formula & case & functional & d_min(H_ads-Hf_surf) [Å] \\
\hline
3-hexyne adsorbed on hydroxylated monoclinic HfO2(-111), with 2.3 terminal OH and 2.3 bridging OH per nm² & adsorbed as the whole molecule, 0.76 per square nanometre & r2SCAN+rVV10 & 2.76 \\